Computed values

BaLa2VO5 (Immm) / r²SCAN+U / electron band mass: 1.20 m_0
quadruple perovskite YCu₃Fe₄O₁₂ (No. 204) / r²SCAN+U / electron band mass: 13.00 m_0
NaPu(PO₄)₂ (No. 12) / DFT-r2SCAN / electron band mass: 39.00 m_0
RbIO4 (I41/a) / DFT-r2SCAN / electron band mass: 0.79 m_0
Mn₂PtBr₈ (No. 12) / r²SCAN+U+rVV10 / electron band mass: 13.00 m_0
boron monosulfide (No. 164) / r²SCAN+rVV10 / electron band mass: 0.46 m_0
RbNiCr₂O₈ (No. 147) / r²SCAN+U / electron band mass: 9.90 m_0
Cs₂YPu₃O₁₂ (No. 12) / DFT-r2SCAN / electron band mass: 5.30 m_0